[LAK on r²SCAN geometries] InGaZnO4 with an amorphous structure, O atom (bonded to 2 In and 2 Zn; 3.70 Å from the defect) at an O vacancy (charge 0; the missing O was bonded to 1 In and 2 Zn; nearest metals Zn at 1.9 Å, In at 1.9 Å, Zn at 2.3 Å, Ga at 2.8 Å and Ga at 3.0 Å) (remark: such values missed their lab check; a learned potential made the glass): ¹⁷O quadrupole coupling C_Q (eQV_zz/h) = 3.06 MHz